r²SCAN50 predicts that a neutral Si antisite on the Ge site (SiGe) in HfGe2SiO8 (space group C2/m) (supercell size: 24 atoms) has a calculated maximum gap around the Fermi energy of 8.069 eV and a calculated ε(lowest unoccupied) − ε(highest occupied) of 8.069 eV.